the reaction HCOOH* → HCOO* + H* on Ru(0001) precovered with 5.9 CH3 per nm² (1.02 nm² cell) was studied in harmonic transition-state theory on RPBE//rev-vdW-DF2 (remark: any barrier to entering the layer is left out), where its common logarithm of the reaction probability per surface collision from the gas phase at 300 °C, layer blocking not included equals -5.0.